Within optB88-vdW, 3R-GaSe (-2% biaxial strain in the (0001) plane) is found to have a me* of 0.11 mₑ. As measured, unstrained GaSe (phase not stated) has an electron mass of 1.6 m_e (along c).